First-principles data

Within DFT-HSE06, V substituting for Sr in rock-salt SrO in Fm-3m (1 in 16) (remark: doubtful: it includes the strain energy of another functional's geometry) is found to have a substitution energy of 1.80 eV.